Calculations on tetragonal NiAuSn₄ (P4/mmm, no. 123) with r2SCAN yield a bulk elastic modulus of 81 GPa.
Calculations on tetragonal La₂Ir₅P₂ (P4/mmm, no. 123) with r2SCAN yield a n(P 3p) per atom summed over filled states of 3.4 and an occupied P 3p band center relative to the Fermi level of -5.54 eV.
With r2SCAN+rVV10, we obtain for Bi2AlSe4Br (C2/m) an electron effective mass m* of 0.31 m₀.
Calculations on Hf2Fe9Al8 (R-3m) with r2SCAN yield a d_NN(Fe–Fe) of 2.43 Å, a Fe–Al nearest-neighbor distance of 2.49 Å and a Hf–Fe nearest-neighbor distance of 2.90 Å.
With r2SCAN, we obtain for VSbO5 (C2/c) a n(O 2p) per atom summed over filled states of 4.9 and an occupied O 2p band center relative to the valence band maximum of -2.26 eV.
With r2SCAN+rVV10, we obtain for rhombohedral ordered Cs₀.₅K₀.₅I (R3̄m, no. 166) an E_f of -1.72 eV/atom.
Calculations on C11H14ClN3O (P21) with HSE06 yield a calculated energy band gap of 4.14 eV.
With r2SCAN, we obtain for orthorhombic HfFe₂Si₂ (Pbcm, no. 57) an orbital-resolved DOS at E_F for Hf 5d (eV⁻¹ per Hf atom) of 0.63, an orbital-resolved DOS at E_F for Fe 3d (eV⁻¹ per Fe atom) of 0.69 and an orbital-resolved DOS at E_F for Si 3p (eV⁻¹ per Si atom) of 0.13.
Calculations on monoclinic TaV₆Mo₂ (C2/m, no. 12) with r2SCAN (remark: metallic, and in good metals electrons carry most of the heat) yield a Pugh ratio (K/G) of 3.76, a speed of sound (longitudinal) of 5.53 km s⁻¹, a speed of sound (transverse waves) of 2.45 km s⁻¹, a v_m of 2.76 km s⁻¹, a T_D of 339 K and a minimum lattice thermal conductivity of 0.98 W/(m·K).
Calculations on monoclinic CsRbSiTe₂Se (C2/m, no. 12) with r2SCAN+rVV10 yield an n-type DOS effective mass of 1.1 m₀, an effective density of states in the conduction band at 300 K of 2.7e+19 cm^-3, an energy offset of the second conduction band from the first of 0.69 eV, an effective mass (holes) of 1.9 m₀, a valence-band density-of-states effective mass of 3.5 m₀ and a 300 K effective density of valence-band states N_V of 1.7e+20 cm^-3.
Calculations on La3Bi (Pm-3m) with r2SCAN+rVV10 (remark: metallic, and in good metals electrons carry most of the heat) yield a Pugh ratio (K/G) of 1.97, a speed of sound (longitudinal) of 3.12 km s⁻¹, a speed of sound (transverse waves) of 1.72 km s⁻¹, a v_m of 1.92 km s⁻¹, a T_D of 180 K and a minimum lattice thermal conductivity of 0.36 W/(m·K).
With r2SCAN, we obtain for orthorhombic Mn₄GeS₈ (F222, no. 22) an average volume per atom of 20.2 Å3/atom.